Cu in Fm-3m, F-F pair (F on Cu's site), 108-site supercell, 2.53 Å apart, on lattice sites 3.57 Å apart, sharing 4 host neighbours
functional: RPBE on rescaled r2SCAN geometries
remark: the same calculation in r2SCAN missed its lab check on indium's pairs in Cu and Ag
E$_{bind}$ (> 0 attractive, < 0 repulsive): 0.330 eV

Al in Fm$\bar{3}$m, defect pair of interstitial oxygen and off-center fluorine substituting for aluminum, 108-site supercell
functional: PBEsol on rescaled r2SCAN geometries
remark: not checked against measurements; takes r2SCAN's k-mesh correction, which is too large for this functional; may include binding to the vacancy beside F; the interaction reaches far, so further shells and periodic images may matter
E$_{b}$ of the most stable configuration found (E$_{b}$ > 0 for attraction): 0.306 eV

single Cu atom on freestanding pristine monolayer MoS$_{2}$ in the 1H phase
functional: RPBE on r2SCAN+rVV10 geometries
remark: the same calculation in r2SCAN+rVV10 missed its lab check
binding energy at the most stable site, relative to the free atom (positive = bound): 0.78 eV
saddle-point energy for permeation relative to the free atom: 3.70 eV

isolated Al atom on substrate-free 1T-ZrS$_{2}$ single layer with a cross-layer S vacancy pair on nearest-neighbour top and bottom sites
functional: rev-vdW-DF2 on r2SCAN+rVV10 geometries
remark: the same calculation in r2SCAN+rVV10 missed its lab check; the empty opening is metastable
binding energy at the most stable site, relative to the free atom (positive = bound): 2.67 eV
saddle-point energy for permeation relative to the free atom: -1.83 eV
most favorable site energy, adatom on the perfect sheet as reference: -0.25 eV
energy relative to an adatom on the pristine sheet at the transition state for passing through: 0.59 eV

one Fe atom on free-standing monolayer 1H-MoTe2 with O in place of one Te of the upper face
functional: HSE06+rVV10 on r2SCAN+rVV10 geometries
remark: the same calculation in r2SCAN+rVV10 missed its lab check
binding energy at the most stable site, relative to the free atom (positive = bound): 2.03 eV
saddle-point energy for permeation relative to the free atom: -0.44 eV
most favorable site energy, adatom on the perfect sheet as reference: -0.90 eV
energy relative to an adatom on the pristine sheet at the transition state for passing through: 0.69 eV

one Ga atom on a free-standing h-BN monolayer with a four-atom vacancy (one N atom plus its three nearest neighbors removed)
functional: HSE06+rVV10 on r2SCAN+rVV10 geometries
remark: the same calculation in r2SCAN+rVV10 missed its lab check
binding energy at the most stable site, relative to the free atom (positive = bound): 6.74 eV
most favorable site energy, adatom on the perfect sheet as reference: -6.43 eV

single K atom on free-standing pristine h-BN monolayer
functional: r2SCAN+rVV10
remark: this method missed its lab check
binding energy at the most stable site, relative to the free atom (positive = bound): 0.19 eV
saddle-point energy for permeation relative to the free atom: 10.88 eV
formation energy at the most stable site, referenced to bulk K: 0.73 eV
energy relative to bulk K at the transition state for passing through: 11.80 eV

isolated Sb atom on defective free-standing ML 1T-PtS$_{2}$ (one V_S, upper S sublayer)
functional: r2SCAN+rVV10
remark: this method missed its lab check; may not be converged
binding energy at the most stable site, relative to the free atom (positive = bound): 3.52 eV
saddle-point energy for permeation relative to the free atom: -0.39 eV
formation energy at the most stable site, referenced to bulk Sb: -0.73 eV
energy relative to bulk Sb at the transition state for passing through: 2.40 eV
most favorable site energy, adatom on the perfect sheet as reference: -2.59 eV
energy relative to an adatom on the pristine sheet at the transition state for passing through: 0.54 eV

single Al atom on freestanding pristine monolayer HfSe$_{2}$ in the 1T phase
functional: r2SCAN+rVV10
remark: this method missed its lab check
binding energy at the most stable site, relative to the free atom (positive = bound): 2.27 eV
formation energy at the most stable site, referenced to bulk Al: 1.47 eV

one Nb atom on free-standing pristine monolayer GaS
functional: rev-vdW-DF2 on r2SCAN+rVV10 geometries
remark: the same calculation in r2SCAN+rVV10 missed its lab check; a lower state that displaces an atom of the sheet isn't counted
binding energy at the most stable site, relative to the free atom (positive = bound): 3.86 eV

Ir in Fm-3m, Al-N pair (Al on Ir's site and interstitial N), 108-site supercell, 1.79 Å apart, sharing no host neighbours, N beside 3 Ir
functional: PBEsol on rescaled r2SCAN geometries
remark: not checked against measurements; the interaction reaches far, so further shells and periodic images may matter
E$_{bind}$ (> 0 attractive, < 0 repulsive): 0.503 eV

one magnesium atom on free-standing graphene with a six-atom hole (one ring) whose 6 rim atoms each carry one fluorine atom
functional: r2SCAN+rVV10
remark: this method missed its lab check; a lower state that displaces an atom of the sheet isn't counted
binding energy at the most stable site, relative to the free atom (positive = bound): 1.40 eV
formation energy at the most stable site, referenced to bulk Mg: 0.41 eV
most favorable site energy, adatom on the perfect sheet as reference: -1.26 eV

single Li atom on free-standing graphene with a mono-H-terminated divacancy (4 rim atoms, one H each)
functional: RPBE on r2SCAN+rVV10 geometries
remark: the same calculation in r2SCAN+rVV10 missed its lab check
binding energy at the most stable site, relative to the free atom (positive = bound): 1.11 eV
saddle-point energy for permeation relative to the free atom: -0.64 eV
most favorable site energy, adatom on the perfect sheet as reference: -0.08 eV
energy relative to an adatom on the pristine sheet at the transition state for passing through: 0.39 eV

single Rh atom on free-standing monolayer 1H-MoS$_{2}$ with a V_MoS3 vacancy complex (one Mo and three neighbouring S, cut from the upper face)
functional: rev-vdW-DF2 on r2SCAN+rVV10 geometries
remark: the same calculation in r2SCAN+rVV10 missed its lab check
binding energy at the most stable site, relative to the free atom (positive = bound): 6.97 eV
most favorable site energy, adatom on the perfect sheet as reference: -3.69 eV

single Hf atom on free-standing monolayer 1H-MoSe$_{2}$ with a V_MoSe3 vacancy complex (one Mo and three neighbouring Se, cut from the upper face)
functional: RPBE on r2SCAN+rVV10 geometries
remark: the same calculation in r2SCAN+rVV10 missed its lab check
binding energy at the most stable site, relative to the free atom (positive = bound): 7.40 eV
most favorable site energy, adatom on the perfect sheet as reference: -5.93 eV

single Mn atom on freestanding pristine monolayer GaSe
functional: rev-vdW-DF2 on r2SCAN+rVV10 geometries
remark: the same calculation in r2SCAN+rVV10 missed its lab check
binding energy at the most stable site, relative to the free atom (positive = bound): 1.82 eV
saddle-point energy for permeation relative to the free atom: -0.62 eV